Calculated properties

formula, symmetry, case, theory, remark, ionization energy [eV]
Rh1 S3 Sb1, "P2₁/m, no. 11", "freestanding sheet, number of layers: 3", r2SCAN+D3(BJ)+SOC, -, 5.02
Ag1 Mn1 O4(010) slab, "P2₁/c, no. 14", 4.2-Å-thick slab, HSE06 hybrid DFT, -, 7.76
Hg1 K1 Te1 Tl1(110) slab, "F4̄3m, no. 216", 5.7-Å-thick slab, TASK, "doubtful: the cells may differ in a second way, such as a distortion that only some of them made, so their differences needn't come from the stated change", 3.57
TaMoSe4, Cm, "sheet, 1 layer", HSE06+D3(BJ), doubtful: this k-mesh is coarse for a metal, 5.79
Cl6 Mn2 Pb1(101̄1) slab, "P3̄1m, no. 162", 12.4-Å-thick slab, r2SCAN+rVV10, -, 6.54
As1 In5 Sb4(010) slab, "Cm, no. 8", 4.6-Å-thick slab, DFT (PBEsol), -, 4.87
PbMn2Br6, -, "Te substituting for Br (next to 3 Mn) in a sheet, 1 in 18", HSE06 hybrid DFT, -, 6.41
W2MoS4Te2, -, "neutral Te-on-S antisite (site 4 of 4) in a sheet, 27-atom cell", HSEsol, doubtful, 5.21